Simulation summary

Task: estimate the GW (G0W0 from PBEsol) result for TiAs2O6H2 (space group P-3) (with the lattice vectors of TiAs2O6F2).
Answer: calculated direct gap E_g,dir 5.305 eV

Task: estimate the r2SCAN+rVV10 result for NaAgF2 (space group P63/mmc).
Answer: V/N 12.9 Å3/atom

Q: What does DFT (PBEsol) give for AgCdI3 (space group C2/m)?
A: The orientationally averaged electronic relative permittivity ε_r,∞ is 5.565 and the orientationally averaged refractive index in the long-wavelength limit is 2.359.

Task: estimate the DD-RSH-CAM result for Rb2PtF4Cl2 (space group I4/mmm) (on the lattice of Cs2PtF4Cl2).
Answer: calculated direct gap E_g,dir 6.411 eV

Task: estimate the r2SCAN meta-GGA result for GeSi3 (space group Cc) (-1.5% [100] uniaxial strain).
Answer: V/N 18.8 Å3/atom

Q: What does r2SCAN+rVV10 give for TiSiO4 (space group P63mc) (remark: doubtful: it includes the strain energy of another functional's geometry)?
A: The formation enthalpy is -3.10 eV per atom.

Task: estimate the PET-MAD-S 1.6 (machine-learned potential) result for K3ZnF6 (space group P-1).
Answer: formation enthalpy -2.65 eV per atom

Q: What does MACE-MPA-0+D3(BJ) (machine-learned potential) give for SrSbNO2 (space group Ima2)?
A: The lowest zone-center optical phonon frequency (negative if imaginary) is -81.40 1/cm.